First-principles data

MnSnF6 in P-1, Cu-on-Mn substitution (Cu(Mn)), 1 in every 4 substituted by HSE06 => cell length a 5.522 angstrom, b-axis length 5.557 angstrom, c 5.699 angstrom, average distance from the dopant site to its 6 nearest neighbors 2.040 angstrom, volume change per atom -3.232 %
AgAuPdSn in P3m1, (11-20) surface, 4.6 Å film by r²SCAN (remark: doubtful) => density of electronic states g(E) within roughly 0.2 eV on either side of the Fermi level 0.368 states/eV per atom
MgCd3ZnTe5 in R3m by PET-OMat-S+D3(BJ) (machine-learned potential) => average volume per atom 33 Å³ per atom
Ti2ZnAl3 in Cmmm by PBEsol => density of electronic states g(E) within roughly 0.2 eV on either side of the Fermi level 0.511 states/eV per atom, Hill shear modulus 82.25 GPa, aggregate Young's modulus Y (VRH) 199.4 GPa, VRH Poisson's ratio 0.212, polycrystalline longitudinal sound velocity 7.163 km/s, aggregate shear-wave velocity VS 4.330 km/s
LiZnPO4 in I-4, (100) surface, 4.7 Å film by r²SCAN => ionization energy 7.9 eV
BaRh2In5(010) slab in Immm, film thickness 15.6 Å by PBEsol => γ_surf 0.9 J/m^2
VPt2S4Te2 in C2/m, sheet, 2 layers by HISS (remark: doubtful: the cells may differ in a second way, such as a distortion that only some of them made, so their differences needn't come from the stated change) => workfunction 6.0 eV
Al5Si in P31m, Sb-on-Si substitution (Sb(Si)), 1 in every 12 substituted by BEEF-vdW => density of electronic states g(E) within roughly 0.4 eV on either side of the Fermi level 0.432 states/eV per atom
Sc2In2GaN5 in Immm by BEEF-vdW => computed minimum direct energy gap 1.027 eV
cadmium monosulfide(11-20) slab in R3m, film thickness 6.2 Å by PBEsol => ionization energy 6.0 eV [observed: CdS (P63mc): ionisation energy 7.21 eV]
LaCe3Ni4Bi4 in P-43m by PBEsol+SOC => net magnetic moment μ 0.2 μB per atom
NbPd2 in I4/mmm, (110) surface, 4.7 Å film by r²SCAN => density of electronic states g(E) within roughly 0.2 eV on either side of the Fermi level 0.873 states/eV per atom